We ran r2SCAN+rVV10 on the (210) surface of half-Heusler ScPdBi in F-43m and found that its surface energy γ is 1.40 J/m².

When a (22$\bar{1}$)-oriented surface of ScSb$_{15}$Br$_{48}$ in Cm is calculated with r2SCAN+rVV10, the surface energy γ is 0.18 J/m².

When a (105)-oriented surface of Nb$_{2}$W$_{3}$ in I4/mmm is calculated with DFT (r2SCAN), the surface energy γ is 3.05 J/m².

We ran DFT (r2SCAN) on a (114)-oriented surface of Cu$_{3}$AlS$_{4}$ in I$\bar{4}$2m and found that its surface energy γ is 0.69 J/m².